Simulation summary

r2SCAN+rVV10 run on Pd2Si(10-10) (P-62m)/TbAs(100) (Fm-3m) interface finished: work of separation = 1.74 J/m2, minimum atom–atom distance between film and substrate = 2.45 angstrom, interfacial contact potential = 0.830 eV
r2SCAN+rVV10 run on K2HgO2(110) (I4/mmm)/Sr3P2O8(01-12) (R-3m) interface, coincidence cell 2 finished: work of separation = 0.948 J/m2, minimum atom–atom distance between film and substrate = 2.40 angstrom, interface dipole = -0.502 eV
r2SCAN+rVV10 run on CaAgP(10-10) (P-62m)/Ar(111) (Fm-3m) interface finished: work of separation = 0.167 J/m2, minimum atom–atom distance between film and substrate = 3.21 angstrom, interface dipole = 0.520 eV
r2SCAN+rVV10 run on Fd-3m LaPt2(110) on Cmcm La3TaO7(001) (remark: this method failed a lab check: work of separation) finished: work of separation = 1.55 J/m2
r2SCAN+rVV10 run on Cu2SnTe3(010) (Imm2)/CaSO4(100) (Cmcm) interface (remark: this method failed a lab check: work of separation) finished: work of separation = 0.298 J/m2
r2SCAN+rVV10 run on InGaO3(0001) (P63/mmc)/Ta2O5(100) (C2/c) interface finished: work of separation = 1.22 J/m2, minimum atom–atom distance between film and substrate = 1.86 angstrom, interface dipole = 0.677 eV
r2SCAN+rVV10 run on P-4m2 CdZnTe2(100) [zincblende (110)] on P-3m1 HfS2(0001), fit 2 finished: work of separation = 0.201 J/m2, minimum atom–atom distance between film and substrate = 3.51 angstrom, interface dipole = -0.0367 eV
r2SCAN+rVV10 run on Fd-3m YPt2(110) on P63/mmc Ti(10-11) finished: work of separation = 4.42 J/m2, minimum atom–atom distance between film and substrate = 2.43 angstrom, interfacial contact potential = 0.541 eV
r2SCAN+rVV10 run on PrNbO4(22-1) (C2/c)/AlAs(111)A (F-43m) interface finished: work of separation = 1.55 J/m2, minimum atom–atom distance between film and substrate = 1.74 angstrom, interface dipole = -0.443 eV
r2SCAN+rVV10 run on C2/m In2Ge2O7(010) on I-42d CuGaS2(101) finished: work of separation = 0.870 J/m2, minimum atom–atom distance between film and substrate = 1.95 angstrom, interface dipole = -0.130 eV
r2SCAN+rVV10 run on Lu2O3(100) (Ia-3)/ScAlN2(010) (Pmc21) [wurtzite (10-10)] interface finished: work of separation = 1.99 J/m2, minimum atom–atom distance between film and substrate = 2.00 angstrom, interface dipole = -0.467 eV
r2SCAN+rVV10 run on Cu3Au(111)/Ga2O3(100) (β-gallia structure) interface (remark: this method failed a lab check: a work of adhesion's change between two substrates) finished: work of separation = 0.690 J/m2, work of adhesion (capped at twice the metal surface energy) = 0.694 J/m2, Young's contact angle = 125 degrees
r2SCAN+rVV10 run on P-6m2 WN(10-10) on P63/mmc Ho(10-10) finished: work of separation = 3.51 J/m2, minimum atom–atom distance between film and substrate = 2.16 angstrom, interfacial contact potential = 1.59 eV
r2SCAN+rVV10 run on BaTiO3(100) (P4mm)/NaTmS2(10-14) (R-3m) interface finished: work of separation = 1.76 J/m2, minimum atom–atom distance between film and substrate = 2.36 angstrom, interface dipole = -0.124 eV
r2SCAN+rVV10 run on NiAl(110) (Pm-3m)/RuAl(100) (Pm-3m) interface, coincidence cell 3 finished: work of separation = 4.46 J/m2, minimum atom–atom distance between film and substrate = 2.42 angstrom, interfacial contact potential = 0.311 eV
r2SCAN+rVV10 run on AlN(10-10) (P63mc)/La2O3(0001) (P-3m1) interface, coincidence cell 2 finished: work of separation = 2.09 J/m2, minimum atom–atom distance between film and substrate = 1.76 angstrom, interface dipole = 1.15 eV
r2SCAN+rVV10 run on P4/mmm MnPt(101) on P63/mmc MoS2(0001) (remark: this method failed a lab check: work of separation) finished: work of separation = 0.966 J/m2
r2SCAN+rVV10 run on GaN(110) (F-43m)/Ga2O3(100) (C2/m) interface finished: work of separation = 1.52 J/m2, minimum atom–atom distance between film and substrate = 1.98 angstrom, interface dipole = 0.706 eV
r2SCAN+rVV10 run on GeSe(100) (Pnma)/ScPdSb(110) (F-43m) interface finished: work of separation = 0.899 J/m2, minimum atom–atom distance between film and substrate = 2.49 angstrom, interface dipole = -0.107 eV
r2SCAN+rVV10 run on ThNi2(0001) (P6/mmm)/MoTe2(0001) (P63/mmc) interface (remark: this method failed a lab check: work of separation) finished: work of separation = 1.26 J/m2
r2SCAN+rVV10 run on W(110)/TaN(001) (rock salt structure) interface finished: work of separation = 3.91 J/m2, work of adhesion (capped at twice the metal surface energy) = 3.91 J/m2, Young's contact angle = 90.0 degrees, interface spacing = 2.24 angstrom
r2SCAN+rVV10 run on P63mc CdBr2(0001) [4H polytype] on I4/mcm TlSe(100) finished: work of separation = 0.187 J/m2, minimum atom–atom distance between film and substrate = 3.58 angstrom, interface dipole = -0.118 eV
r2SCAN+rVV10 run on CoGa(111) (Pm-3m)/MnTe(0001) (P63/mmc) interface (remark: this method failed a lab check: work of separation) finished: work of separation = 2.90 J/m2
r2SCAN+rVV10 run on Na(100) (Im-3m)/Nb3Sn(100) (Pm-3n) interface finished: work of separation = 1.17 J/m2, minimum atom–atom distance between film and substrate = 3.09 angstrom, interfacial contact potential = -1.50 eV
r2SCAN+rVV10 run on Mg(0001) (P63/mmc)/MoN(11-20) (P63mc) interface finished: work of separation = 2.25 J/m2, minimum atom–atom distance between film and substrate = 2.12 angstrom, interfacial contact potential = -0.250 eV
r2SCAN+rVV10 run on Na2Se(111) (Fm-3m)/BaSnO3(110) (Pm-3m) interface finished: work of separation = 0.498 J/m2, minimum atom–atom distance between film and substrate = 2.19 angstrom, interface dipole = -0.946 eV
r2SCAN+rVV10 run on BaTiO3(110) (P4mm)/SrTiO3(110) (Pm-3m) interface, coincidence cell 2 finished: work of separation = 3.07 J/m2, minimum atom–atom distance between film and substrate = 1.91 angstrom
r2SCAN+rVV10 run on W2C(111) (Pbcn)/NiSi(011) (Pnma) interface finished: work of separation = 4.02 J/m2, minimum atom–atom distance between film and substrate = 1.95 angstrom, interfacial contact potential = -0.357 eV
r2SCAN+rVV10 run on ZnSnAs2(101) (I-42d)/WSe2(0001) (P63/mmc) interface finished: work of separation = 0.206 J/m2, minimum atom–atom distance between film and substrate = 3.15 angstrom, interface dipole = 0.0916 eV
r2SCAN+rVV10 run on TmMg(100) (Pm-3m)/WS2(0001) (P63/mmc) interface (remark: this method failed a lab check: work of separation) finished: work of separation = 1.51 J/m2
r2SCAN+rVV10 run on Mo(110) (Im-3m)/PtS2(0001) (P-3m1) interface (remark: this method failed a lab check: work of separation) finished: work of separation = 2.21 J/m2
r2SCAN+rVV10 run on P-3m1 La2O2S(01-11) on Pnma YCuS2(100) finished: work of separation = 0.832 J/m2, minimum atom–atom distance between film and substrate = 2.16 angstrom, interface dipole = -1.82 eV